Computed values

We ran transition-state theory on optB88-vdW//r²SCAN+rVV10 (no better than guessing on published processes) on the initial uptake of tricarbonyl(trimethylenemethane)ruthenium with no inhibitor on Si(100)-(2×1), with one NH2 and one H on each dimer, and every NH2 on the same side of the row versus amorphous SiO2 with 4.1 OH per nm² (P_prec = 10 Pa) (remark: r2SCAN+rVV10 missed its lab check on sticking probabilities; first steps on ideal surfaces, not a film's selectivity; one patch of a glass that a learned potential made; the limits are for a further step that takes 1 s or no time; the reference surface relaxed to a lower form; the slab has a lower form; this approach missed its lab check on selectivity) and found that its lower bound on log10 of the nitrided Si to SiO2 uptake-rate ratio at 150 °C is -12.1, its lower bound on log10 of the nitrided Si to SiO2 uptake-rate ratio at 250 °C is -9.6, its lower bound on log10 of the nitrided Si to SiO2 uptake-rate ratio at 350 °C is -7.8, its upper bound on log10 of the nitrided Si to SiO2 uptake-rate ratio at 150 °C is -6.1, its upper bound on log10 of the nitrided Si to SiO2 uptake-rate ratio at 250 °C is -2.8 and its upper bound on log10 of the nitrided Si to SiO2 uptake-rate ratio at 350 °C is -0.3.
When the reaction C8H10N* + H2 → PhNMe2 + H* at a full inhibitor layer of N,N-dimethylaniline (bound by PhNMe2 → C8H10N* + ½ H2; 2.0 per nm²) on clean W(110) (1.48 nm² slab cell, gas phase at 10 Pa) is calculated with transition-state theory on optB88-vdW//r²SCAN+rVV10 (remark: r2SCAN+rVV10 missed its lab check on layers' densities and losses; other bonds change too; the loss may only thin the layer), the log10 of the net rate per site in s⁻¹ at 150 °C, ignoring competing reactions is -15.1, the log10 of the net rate per site in s⁻¹ at 250 °C, ignoring competing reactions is -8.2, the log10 of the net rate per site in s⁻¹ at 350 °C, ignoring competing reactions is -4.0 and the log10 of the net rate per site in s⁻¹ at 450 °C, ignoring competing reactions is -2.2.
When the reaction Mo(CO)6 → Mo(CO)5* + CO* at a full inhibitor layer of 1,3-dimethylimidazol-2-ylidene (bound by IMe → C5H7N2* + ½ H2; 3.4 per nm²), less one molecule per cell, on bare TiN(100) slab (1.78 nm² slab cell, gas phase at 10 Pa) is calculated with transition-state theory on rev-vdW-DF2//r²SCAN+rVV10 (remark: not checked against measurements; from a constrained structure, not a true saddle; with estimated vibrations), the activation energy for reaction out of the adsorbed state from the Arrhenius equation at 250 °C is 0.94 eV, the log10[k(250 °C)/s⁻¹] for the adsorbed precursor state reacting is 4.0, the log10(k_−1/s⁻¹) for the reverse step at 250 °C is 7.0 and the log10 of the forward rate per site in s⁻¹ at 250 °C, ignoring the reverse reaction is -3.5.
When the reaction C8H20NSi* + H2 → SiMe2(nBu)(NMe2) + H* at a full inhibitor layer of butyl(dimethylamino)dimethylsilane (bound by SiMe2(nBu)(NMe2) → SiC8H20N* + ½ H2; 1.3 per nm²) on bare Cu(111) (1.48 nm² cell) is calculated with rev-vdW-DF2//r²SCAN+rVV10 (remark: r2SCAN+rVV10 missed its lab check on layers' densities and losses), the activation barrier relative to the adsorbed state is 0.74 eV, the apparent barrier (transition state vs. separated reactants) is 0.65 eV, the largest step barrier relative to a minimum on the path is 0.95 eV, the energy of the adsorbed products relative to the separated reactants is -0.92 eV, the net reaction energy with reactants and products at infinite separation is 0.20 eV and the ΔE_des (gaseous product) is 1.12 eV.
We ran transition-state theory on r²SCAN+rVV10 on the reaction Cl* + Hf(MeCp)2Me(OMe) → Me* + Hf(MeCp)2Cl(OMe) (Hf(MeCp)2Me(OMe) = methoxo(methyl)bis(methylcyclopentadienyl)hafnium) on Cl-covered m-HfO2(-111) (terminal: 2.3 nm⁻², bridging: 6.9 nm⁻²) (1.31 nm² slab cell, gas phase at 10 Pa) (remark: not checked against measurements; includes the strain of a crowded layer) and found that its Arrhenius activation energy for desorption of the gaseous product at 250 °C is 0.56 eV, its log10 of the prefactor of desorption of the gaseous product in s⁻¹ at 250 °C is 18.0 and its log10 of the first-order rate constant for desorption of the gaseous product in s⁻¹ at 250 °C is 12.6.
We ran r²SCAN+rVV10 on the reaction O-H* + ZrCp(NMe2)3 → O-Zr(C5H5)(NMe2)2* + HNMe2 (ZrCp(NMe2)3 = (cyclopentadienyl)tris(dimethylamido)zirconium) at a full inhibitor layer of (dimethylamino)trimethylsilane (bound by SiMe3(NMe2) + H* → SiC3H9* + C2H7N; 2.8 per nm²), less one molecule per cell, on a-SiO2 slab with 4.1 surface OH per nm² (in-plane cell area 1.45 nm²) (remark: not checked against measurements; an unconfirmed saddle; one patch of a glass that a learned potential made; the slab has a lower form) and found that its apparent barrier (transition state vs. separated reactants) is -0.62 eV and its activation barrier relative to the adsorbed state is 0.12 eV.
We ran transition-state theory on r²SCAN+rVV10 on the reaction Si3H8 → SiH(SiH3)2* + H* (opening one of the surface's Si-Ge bonds) on dimerized (100) face of Si0.5Ge0.5 (2×1 reconstruction, every dimer atom singly H-terminated) (1.22 nm² slab cell, gas phase at 10 Pa) (remark: this method missed its lab check on sticking probabilities; one random arrangement of the alloy; with estimated vibrations) and found that its log10 of the forward prefactor in s⁻¹ at 250 °C, with the adsorbed state as the initial state is 13.2 and its log10[k(250 °C)/s⁻¹] for the adsorbed precursor state reacting is -6.4.
When the reaction [C4H11O3Si]H* + Ru(EtCp)2 → [C4H11O3Si]Ru(EtCp)* + EtCpH (Ru(EtCp)2 = bis(ethylcyclopentadienyl)ruthenium) at a full inhibitor layer of butyltrihydroxysilane (bound by Si(nBu)(OH)3 → SiC4H11O3* + ½ H2; 5.1 per nm²) on clean Ru(0001) (1.57 nm² slab cell, gas phase at 10 Pa) is calculated with transition-state theory on optB88-vdW//r²SCAN+rVV10 (remark: not checked against measurements; from a constrained structure, not a true saddle; with estimated vibrations), the log10[k(250 °C)/s⁻¹] for the adsorbed precursor state reacting is -33.3.
When the reaction [C4H9O3P]H* + MoCl5 → [C4H9O3P]MoCl4* + HCl at a full inhibitor layer of butylphosphonic acid (bound by BuPO3H2 → PC4H10O3* + H*; 2.8 per nm²) on w-CoO(0001) with a bridging OH density of 5.7 × 10¹⁴ cm⁻² (Co native oxide model) (1.40 nm² slab cell, gas phase at 10 Pa) is calculated with transition-state theory on HSE06-D3(BJ)//r²SCAN+rVV10 (remark: not checked against measurements; an unconfirmed saddle; its electronic state is in doubt; with estimated vibrations), the activation energy for reaction out of the adsorbed state from the Arrhenius equation at 400 °C is 0.64 eV, the log10[k(400 °C)/s⁻¹] for the adsorbed precursor state reacting is 8.4 and the lg of the reactive collision probability at the surface at 400 °C is -0.4.
We ran HSE06-D3(BJ)//r²SCAN+rVV10 on RuO4 adsorbed on Si(100)-(2×1), with one NH2 and one H on each dimer, and every NH2 on the same side of the row (1.18 nm² cell) (remark: not checked against measurements; a lower, reacted state exists; an electron probably moves on adsorption; its electronic state is in doubt) and found that its energy of molecular adsorption, with negative values meaning bound is -0.63 eV.
We ran transition-state theory on optB88-vdW//r²SCAN+rVV10 on H2 adsorbed on a full inhibitor layer of trimethoxy(propyl)silane (bound by Si(nPr)(OMe)3 → SiC5H13O2* + CH2O* + ½ H2; 2.0 per nm²) on clean Mo(110) (in-plane cell area 1.54 nm²) (remark: r2SCAN+rVV10 missed its lab check on layers' densities and losses) and found that its base-10 logarithm of the rate constant for desorption of the intact molecule in s⁻¹ at 150 °C is 11.5, its base-10 logarithm of the rate constant for desorption of the intact molecule in s⁻¹ at 250 °C is 11.5, its base-10 logarithm of the rate constant for desorption of the intact molecule in s⁻¹ at 350 °C is 11.5 and its base-10 logarithm of the rate constant for desorption of the intact molecule in s⁻¹ at 450 °C is 11.4.
We ran transition-state theory on optB88-vdW//r²SCAN+rVV10 on H2 adsorbed on amorphous WO3 with 4.1 OH per nm² (a model of tungsten's native oxide), carrying the product of O-H* + Ru(dmpd)2 → O-Ru(dmpd)* + Hdmpd (in-plane cell area 1.46 nm²) (remark: not checked against measurements; one patch of a glass that a learned potential made; the precursor's own reaction is doubtful) and found that its k_B T² d ln k_des/dT for molecular desorption at 250 °C is 0.30 eV, its base-10 logarithm of the rate constant for desorption of the intact molecule in s⁻¹ at 150 °C is 12.0 and its base-10 logarithm of the rate constant for desorption of the intact molecule in s⁻¹ at 250 °C is 12.7.
We ran HSE06-D3(BJ)//r²SCAN+rVV10 on the reaction O-H* + MoO2Cl2 → O-MoO2Cl* + HCl at a full inhibitor layer of butylsilane (bound by SiH3(nBu) + H* → SiC4H11* + H2; 2.7 per nm²), less one molecule per cell, on a-Al2O3 slab with 7.2 surface OH per nm² (in-plane cell area 1.11 nm²) (remark: not checked against measurements; one patch of a glass that a learned potential made; the slab has a lower form) and found that its energy of the adsorbed products relative to the separated reactants is -0.54 eV.
We ran r²SCAN+rVV10 on the reaction [C9H21NO3Si]H* + HfCl4 → [C9H21NO3Si]HfCl3* + HCl at a full inhibitor layer of (3-aminopropyl)triethoxysilane (bound by APTES → SiC9H22NO3* + H*; 1.7 per nm²) on amorphous Si3N4 with 4.3 NH2 and 4.3 NH per nm² (1.16 nm² cell) (remark: not checked against measurements; its edge-sharing tetrahedra may be unusually reactive; one patch of a glass that a learned potential made; the reference layer relaxed to a lower form; the slab has a lower form) and found that its net reaction energy with reactants and products at infinite separation is 0.12 eV.